Computed values

[r2SCAN+rVV10 with HSE06 band edges] Al2O3 (01-12) [R-3c] grown on Sr2TiO4 (110) [I4/mmm]: valence-band edge of the film above that of the substrate = -0.643 eV, conduction-band edge of the film above that of the substrate = 4.02 eV
[r2SCAN+rVV10 with HSE06 band edges] Fm-3m BaF2(111) on P-3m1 SnSe2(0001): valence-band edge of the film above that of the substrate = -2.56 eV, conduction-band edge of the film above that of the substrate = 5.01 eV
[r2SCAN] BaNb4O11 (P6322), (11-20) slab (remark: perhaps lowered by a distortion): specific surface energy = 0.87 J m-2
[r2SCAN] Mn2VAl (Fm-3m): bulk modulus K = 106 GPa
[r2SCAN+rVV10] Al (111) [Fm-3m] with a ScAl3 (111) [Pm-3m] overlayer: work per unit area to separate the interface into two free surfaces = 2.03 J m-2, minimum interfacial distance = 2.63 angstrom, contact potential difference (CPD) = 0.232 eV
[r2SCAN+rVV10] NiSi (001) [Pnma] with a Ru (10-11) [P63/mmc] overlayer: work per unit area to separate the interface into two free surfaces = 4.45 J m-2, minimum interfacial distance = 2.26 angstrom, contact potential difference (CPD) = 0.451 eV
[r2SCAN+rVV10 with HSE06 band edges] ZnSe (110) [F-43m] grown on CaCN2 (11-20) [R-3m], lattice match 2: valence-band edge of the film above that of the substrate = 1.12 eV, conduction-band edge of the film above that of the substrate = -1.39 eV
[HSE06 with spin–orbit coupling] Ge/Si0.5625Ge0.4375 on Ge(001): conduction-band edge of the second layer above that of the first layer = -0.395 eV, valence-band edge of the first layer above that of the second layer = 0.319 eV, computed band gap E_g of the first layer = 0.716 eV, computed band gap E_g of the second layer = 0.640 eV
[r2SCAN+rVV10 with HSE06 band edges] TiW (111) [Fd-3m] [bcc (111)] on a Cs2TeBr6 (111) [Fm-3m] substrate (remark: this method failed a lab check: a barrier's change between two metals on one substrate): electron Schottky barrier = 0.413 eV, hole Schottky barrier = 2.02 eV
[r2SCAN+rVV10] TiO2 (112) [I41/amd] with a ZrO2 (100) [P42/nmc] overlayer: work per unit area to separate the interface into two free surfaces = 1.21 J m-2, minimum interfacial distance = 1.72 angstrom, interfacial dipole = -1.10 eV
[r2SCAN+rVV10 with HSE06 band edges] Ir (111) on quartz-type SiO2 (0001): electron Schottky barrier = 3.43 eV
[r2SCAN+rVV10] F-43m AlP(111)B on P63mc ZnS(0001)A, fit 2: work per unit area to separate the interface into two free surfaces = 2.77 J m-2, minimum interfacial distance = 2.34 angstrom, interfacial dipole = 0.317 eV
[r2SCAN+rVV10] BN (0001) [P63/mmc] with a Na3P (0001) [P63/mmc] overlayer: work per unit area to separate the interface into two free surfaces = 0.241 J m-2, minimum interfacial distance = 3.04 angstrom, interfacial dipole = 0.371 eV
[r2SCAN+rVV10] Fm-3m Na2S(111) on I-42d AgGaS2(110): work per unit area to separate the interface into two free surfaces = 0.445 J m-2, minimum interfacial distance = 2.30 angstrom, interfacial dipole = -2.52 eV
[r2SCAN+rVV10] BaCu2O2 (100) [I41/amd] with a Pd2B (101) [Pnnm] overlayer (remark: this method failed a lab check: work of separation): work per unit area to separate the interface into two free surfaces = 1.57 J m-2
[r2SCAN+rVV10 with HSE06 band edges] P-31m PbSb2O6(10-11) on Cmcm Ta3N5(001): valence-band edge of the film above that of the substrate = -1.27 eV, conduction-band edge of the film above that of the substrate = -0.293 eV
[a dielectric-dependent hybrid with spin–orbit coupling] β-Al0.25In0.25Ga1.5O3/β-Al1.25In0.25Ga0.5O3 interface, pseudomorphic on β-Al0.5Ga1.5O3(−201) (remark: this method failed a lab check: barrier for holes): valence-band edge of the first layer above that of the second layer = 0.240 eV
[r2SCAN+rVV10 with HSE06 band edges] single-layer PtSe2 supported on TiSe2 (remark: this method failed a lab check: a barrier's change between two contacts, against spectra): electron Schottky barrier = 1.23 eV, hole Schottky barrier = 0.507 eV
[HSE06 with spin–orbit coupling] Al0.0625Ga0.9375As0.5Sb0.5/In0.5625Al0.1875Ga0.25As interface, pseudomorphic on InP(001): conduction-band edge of the second layer above that of the first layer = -0.388 eV, valence-band edge of the first layer above that of the second layer = 0.445 eV, computed band gap E_g of the first layer = 0.824 eV, computed band gap E_g of the second layer = 0.882 eV
[r2SCAN+rVV10] P42/mnm MgF2(101) on P-1 HfZrO4(110) [baddeleyite (110)]: work per unit area to separate the interface into two free surfaces = 1.27 J m-2, minimum interfacial distance = 1.94 angstrom, interfacial dipole = 0.963 eV
[r2SCAN+rVV10] P63/mmc Hf(0001) on P-6m2 MoP(0001), fit 4: work per unit area to separate the interface into two free surfaces = 5.36 J m-2, minimum interfacial distance = 2.57 angstrom, contact potential difference (CPD) = -1.20 eV
[r2SCAN+rVV10] ThOTe (001) [P4/nmm] with a MgF2 (100) [P42/mnm] overlayer: work per unit area to separate the interface into two free surfaces = 0.169 J m-2, minimum interfacial distance = 3.17 angstrom, interfacial dipole = 0.123 eV
[r2SCAN] SrTaN2 (R-3m): E_f = -1.21 eV per atom
[r2SCAN+rVV10] Fm-3m Ir(100) on I4/mmm Ba2PbO4(001): minimum interfacial distance = 2.04 angstrom, interfacial dipole = 3.53 eV
[r2SCAN+rVV10] MgPd (110) [Pm-3m] with a TiN (100) [Fm-3m] overlayer: work per unit area to separate the interface into two free surfaces = 1.66 J m-2, minimum interfacial distance = 2.30 angstrom, contact potential difference (CPD) = -1.32 eV
[r2SCAN+rVV10 with HSE06 band edges] single-layer WSe2 supported on WSi2 (110) (remark: this method failed a lab check: a barrier's change between two contacts, against spectra): electron Schottky barrier = 0.636 eV, hole Schottky barrier = 1.11 eV
[r2SCAN+rVV10 with HSE06 band edges] BaS (100) [Fm-3m] grown on BaHBr (001) [P4/nmm]: valence-band edge of the film above that of the substrate = 0.409 eV, conduction-band edge of the film above that of the substrate = -0.605 eV
[r2SCAN+rVV10] P63/mmc Be(10-10) on I4/mcm W5Si3(110): work per unit area to separate the interface into two free surfaces = 3.85 J m-2, minimum interfacial distance = 2.20 angstrom, contact potential difference (CPD) = -0.122 eV
[r2SCAN+rVV10] SrO (100) [Fm-3m] with a FePd (001) [P4/mmm] overlayer (remark: this method failed a lab check: work of separation): work per unit area to separate the interface into two free surfaces = 1.37 J m-2
[r2SCAN+rVV10] AgYTe2 (001) [P-421m] with a RbI (100) [Fm-3m] overlayer: work per unit area to separate the interface into two free surfaces = 0.364 J m-2, minimum interfacial distance = 3.22 angstrom, interfacial dipole = -0.841 eV
[r2SCAN+rVV10 with HSE06 band edges] SrF2 (111) [Fm-3m] grown on MoTe2 (0001) [P63/mmc]: valence-band edge of the film above that of the substrate = -4.47 eV, conduction-band edge of the film above that of the substrate = 3.39 eV
[r2SCAN+rVV10] GaAs (100) [F-43m] with a SrO2 (001) [I4/mmm] overlayer: work per unit area to separate the interface into two free surfaces = 0.903 J m-2, minimum interfacial distance = 1.82 angstrom, interfacial dipole = -1.34 eV